DFT results

Er₅Hg₂Te₂ (space group No. 64) by r2SCAN, from the optical spectrum => Drude plasma frequency 1.30 eV
Ta9IrSb2 (space group I4/mmm) by r2SCAN+rVV10 => formation energy 0.0 eV per atom
V₂Mo₂O₁₁ (space group No. 1) by r2SCAN+rVV10 => formation energy -2.3 eV per atom
BaSrPH (space group No. 14) by an optimally tuned hybrid (PBE-based) => tuned amount of Fock exchange in the short range 21.9 %, spread of the Wannier function used for tuning 5.39 Å²
Sr₂Hg₃CdO₆ (space group No. 193) by SCAN => average volume per atom 19 Å³/atom
trifluorosulfonium tetrafluoroborate (space group No. 62) by optB86b-vdW => crystal density 2.52 g/cm^3, energy relative to the most stable decomposition products -49 meV/atom
Ti₅In₂C₃ (space group No. 166) by DFT-PBEsol => electrical resistivity at 300 K 13 uOhm cm
SrYAlTiO₆ (space group No. 146) by DFT-r2SCAN => ion-clamped dielectric constant (r²SCAN) 4.52
ScTa₃O₆ (space group No. 182) by DFT-r2SCAN => average volume per atom 12 Å³/atom
GaAlBi₂ (space group No. 122), (110) surface by r2SCAN+rVV10 => surface energy σ 0.6 J/m^2
Hg₂CdZnSe₄ (space group No. 121), temperature: 300 by r2SCAN+rVV10 => lattice thermal conductivity κ_L in the c direction at 300 K from the phonon BTE with the r2SCAN functional 0.48 W/m-K
Sr₄Mg₃Zn₅N₈ (space group No. 156) by r2SCANh => computed electronic band gap 2.0 eV
Pd₃PtZn₄ (space group No. 139) by DFT-r2SCAN => average volume per atom 14 Å³/atom
Sr₂AlRhO₆ (space group No. 225) by DFT-r2SCAN => elastic shear modulus 106 GPa, elastic modulus 266 GPa
NaTe₂ (space group No. 139) by r2SCAN+rVV10 => crystal density 4.80 g/cm^3, cohesive energy E_c 2.57 eV per atom, density of states at the Fermi level 0.315 per eV per atom
Pm₅Ni₂ (space group No. 15) by DFT-r2SCAN => r2SCAN plasma frequency 1.99 eV, r2SCAN square-wire resistivity ρ (w = 8 nm, T = 300 K) 267.0 uOhm cm, phonon contribution to the electrical resistivity at 77 K (Ziman formula) 54.79 uOhm cm, τ_Drude (300 K, r2SCAN) 5.0 fs, temperature coefficient of the phonon-limited resistivity at 300 K in r2SCAN 0.341 % per K, ratio of the largest to the smallest principal resistivity calculated with r2SCAN 1.10
InTaO3 (space group R-3) by r2SCANh => computed smallest direct gap 2.55 eV, computed band gap in the presence of spin-orbit coupling 1.83 eV, crystal density 6.46 g/cm^3, energy relative to the most stable decomposition products 73 meV/atom
SrCu4Zn2 (space group P21/c) by DFT-r2SCAN => formation energy -0.1 eV per atom
NaCuIn₂Te₄ (space group No. 82) by DFT-HSE06 => computed smallest direct gap 1.27 eV
Be₄PoTe₃ (space group No. 215) by r2SCAN+rVV10 => average volume per atom 23 Å³/atom
CsHgF₄ (space group No. 15) by r2SCAN+rVV10 (remark: the magnetic order is undecided) => site magnetic moment (max.) 0.34 μB, magnetization 0.10 T, energy advantage of parallel spin alignment over the best alternative arrangement -3 meV per magnetic atom
SnSiTe₂ (space group No. 8) by r2SCAN+rVV10 => incompressibility 36 GPa
NiZnAs (space group No. 216), spin-orbit: if heavy by phonons alone in r2SCAN, at 300 K => ρ_ph(300 K) 19.00 uOhm cm, electron MFP at 300 K (r²SCAN, incl. SOC correction if any) 5.4 nm
Ta3Bi (space group Pm-3n) by r2SCAN+rVV10 => crystal density 16.51 g/cm^3, energy relative to the most stable decomposition products 182 meV/atom, cohesive energy E_c 6.65 eV per atom, density of states at the Fermi level 0.30 per eV per atom